{"compound": "purpurite (MnPO4)", "system": "neutral Mn vacancy defect (VMn), Mn-rich", "method": "r²SCAN+U", "change of net moment [μB]": 3}
{"compound": "triclinic CaGe2O5", "system": "neutral Ge vacancy defect (VGe), Wyckoff 2i, x = 0.31, y = 0.68, z = 0.74, germanium-rich growth", "method": "DFT-r2SCAN", "change of net moment [μB]": 0.0}